Task: estimate the r²SCAN+rVV10 result for the band of the antisymmetric Hf-O stretch of O bonded to three Hf (mixed with the bend of OH bonded to three Hf; antisymmetric Hf-O stretch of OH bonded to two Hf; the 2nd highest in wavenumber of 3 such; one mode per cell) at the reacting site after the step O-H* + HfCl4 → O-HfCl3* + HCl on hydroxylated monoclinic HfO2(001), with 7.6 bridging OH per nm² (1.1 nm² cell) (remark: the product may have lower forms).
Answer: average length of the stretching bonds 2.043 Å and Cartesian interatomic force constant along the bond 9.8 eV/Å²

Q: What does DFT (PBEsol) give for the band of the O-H stretch of hydrogen-bonded OH bonded to Hf and Si (one mode per cell) at the reacting site before the step O-HfI3* + H → O-HfI2* + HI (earlier: HfI4 binds at O-H and loses I as HI) on hydroxylated (101) face of α-cristobalite SiO2 with 4.9 OH nm⁻² present as single silanols (computational cell 1.6 nm² in area)?
A: The average length of the stretching bonds is 1.002 Å.

Task: estimate the rev-vdW-DF2 result for the band of the Ir-F stretch of F bonded to Ir (one mode per cell) at the reacting site after the step MoF6 → MoF5* + F* on clean Ir(111) surface (computational cell 1.0 nm² in area) (remark: the product may have lower forms).
Answer: average length of the stretching bonds 1.960 Å

Task: estimate the DFT (PBEsol) result for the band of the antisymmetric Si-N stretch of NH bonded to two Si (mixed with the Si-O stretch of OH bonded to Si; one mode per cell) at the reacting site before the step O-H* + HfCl4 → O-HfCl3* + HCl on β-Si3N4(0001) with surface densities of 6.0 nm⁻² for OH and 6.0 nm⁻² for NH (computational cell 1.5 nm² in area).
Answer: average length of the stretching bonds 1.730 Å

Task: estimate the rev-vdW-DF2 result for the band of the O-H stretch of OH bonded to Ga and In (one mode per cell) at the reacting site after the step O-H* + O-SiH2(NHtBu)* → (O)2SiH2* + tBuNH2 (earlier: SiH2(NHtBu)2 binds at O-H and loses NHtBu as tBuNH2) on amorphous InGaZnO4 surface model (OH coverage = 6.9 nm⁻²) (computational cell 1.2 nm² in area) (remark: one small patch, and a learned potential made the glass; the product may have lower forms).
Answer: average length of the stretching bonds 0.976 Å

Q: What does r²SCAN+rVV10 give for the band of the antisymmetric Si-C stretch of CH3 bonded to Si (mixed with the rock of CH3 bonded to Si; 2 modes per cell) at the reacting site before the step SiMe3* → SiMe2* + Me* (earlier: SiMe3(NMe2) dissociates at its bond to NMe2) on clean Al(111) surface (computational cell 1.1 nm² in area)?
A: The average length of the stretching bonds is 1.888 Å, the Cartesian interatomic force constant along the bond is 13.1 eV/Å² and the contribution of the assigned motion to the band is 68 %.

Task: estimate the rev-vdW-DF2 result for the band of the symmetric Si-C stretch of CH3 bonded to Si (one mode per cell) at the reacting site after the step SiMe3(NMe2) → SiMe3* + NMe2* on clean (010) surface of the β polymorph of Ga2O3 (computational cell 1.4 nm² in area) (remark: the product may have lower forms).
Answer: average length of the stretching bonds 1.878 Å

Q: What does rev-vdW-DF2 give for the band of the O-C stretch of CH3 bonded to O (one mode per cell) at the reacting site before the step OMe* → H2C=O* + H* (earlier: OMe is adsorbed alone) on clean Mo(110) surface (computational cell 1.1 nm² in area)?
A: The average length of the stretching bonds is 1.446 Å.